First-principles data

compound & case & method & remark & result \\
\hline
β-phase Si3N4(0001) with surface group densities of 6.0 nm⁻² (NH2) and 6.0 nm⁻² (NH) & reaction N-H* + ZrCl4 → N-ZrCl3* + HCl (first ligand exchange), A = 1.50 nm² per surface cell & HSE06-D3(BJ)//r2SCAN+rVV10 & r2SCAN+rVV10 missed its lab check on barriers; a higher saddle may lie on the way; other bonds change too & activation barrier (from the adsorbed state) 1.16 eV; overall barrier (largest rise from any state to a later one, desorption included) 1.39 eV \\
α-cristobalite SiO2(101) with 4.9 single Si-OH groups per nm² & reaction O-H* + SiH2(NHtBu)2 → O-SiH2(NHtBu)* + tBuNH2 (first ligand exchange), A = 1.63 nm² per surface cell & rev-vdW-DF2//r2SCAN+rVV10 & r2SCAN+rVV10 missed its lab check on barriers & activation barrier (from the adsorbed state) 0.33 eV; transition-state energy (relative to the separated reactants) -0.76 eV; reverse barrier (from the adsorbed products) 0.82 eV; overall barrier (largest rise from any state to a later one, desorption included) 0.44 eV \\
otherwise H-terminated Si(001)-(2×1) with rebonded SB steps & reaction SiCl4(g) → SiCl3* + Cl* (dissociative adsorption) at the two atoms of the upper terrace's last dimer (bare Si and bare Si), A = 4.73 nm² per surface cell & rev-vdW-DF2//r2SCAN+rVV10 & r2SCAN+rVV10 missed its lab check on barriers; a barrierless path may exist & activation barrier (from the adsorbed state) 0.38 eV; transition-state energy (relative to the separated reactants) -0.02 eV; reverse barrier 2.33 eV; overall barrier (largest rise from any state to a later one) 0.38 eV \\
amorphous Al2O3 with 7.2 OH/nm² & reaction C5H7O2* + H2 → Hacac + H* at a full inhibitor layer of acetylacetone (enol) (bound by Hacac + OH* → C5H7O2* + H2O; 3.6 per nm²), A = 1.11 nm² per cell & optB88-vdW//r2SCAN+rVV10 & r2SCAN+rVV10 missed its lab check on layers' densities and losses; one patch of a glass that a learned potential made; the slab has a lower form & activation barrier (from the adsorbed state) 1.82 eV; transition-state energy (relative to the separated reactants) 1.64 eV; reaction energy (from the separated reactants to the adsorbed products) 1.59 eV; reaction energy (from the separated reactants to the separated products) 2.22 eV; desorption energy of the gaseous product 0.63 eV \\
otherwise clean Si0.5Ge0.5(001)-(2×1) coherently strained to Si (−2.0% strain) & reaction SiH2Cl* → SiH2* + Cl* (decomposition of an adsorbed fragment; the group's Cl moves to a surface Si atom that is three or more bonds from its site, and its Si atom bonds to a surface Ge atom that is two bonds from its site) at the two atoms of one dimer (Si-SiH2Cl and Si-Cl), A = 2.36 nm² per surface cell & HSE06-D3(BJ)//r2SCAN+rVV10 & r2SCAN+rVV10 missed its lab check on barriers; a state with two lone dangling bonds may have a lower, spin-polarized form; one random arrangement of the alloy; the reference surface relaxed to a lower form & activation barrier 0.89 eV; reverse barrier 0.98 eV \\
otherwise H-passivated Ge(001) 2×1 strained +1.5% in plane & reaction Cl* + H* → HCl(g) (recombinative desorption) at neighbouring atoms of two dimers in one row (Ge-Cl and Ge-H), A = 2.64 nm² per surface cell & HSE06-D3(BJ)//r2SCAN+rVV10 with a ωB97M-V cluster correction & r2SCAN+rVV10 missed its lab check on barriers; no saddle was found & activation barrier 2.46 eV \\
amorphous Ta2O5 with 4.7 OH/nm² & reaction RuCpEt(CO)2 → Ru(C5H5)Et(CO)* + CO (RuCpEt(CO)2 = dicarbonyl(cyclopentadienyl)(ethyl)ruthenium), A = 1.27 nm² per cell & r2SCAN+rVV10 & this method missed its lab check on barriers; one patch of a glass that a learned potential made; the saddle may be that of another motion; the slab has a lower form & activation barrier (from the adsorbed state) 2.16 eV; transition-state energy (relative to the separated reactants) 1.01 eV \\